{"formula": "trigonal ordered SnS0.5Se0.5Te", "sg": "P3m1", "xc": "rVV10", "C33 [GPa]": 23.24, "C44 [GPa]": 7.72, "Voigt-Reuss-Hill Poisson ratio ν_VRH": 0.357}
{"formula": "tetragonal MoRu5Al4", "sg": "P4/mmm", "xc": "PET-MAD-S 1.6 (machine-learned potential)", "G_Hill [GPa]": 104.6, "polycrystalline Young's modulus (Hill) [GPa]": 267.8, "C11 [GPa]": 315.1, "C12 [GPa]": 139.9, "C13 [GPa]": 146.8, "C33 [GPa]": 335.2}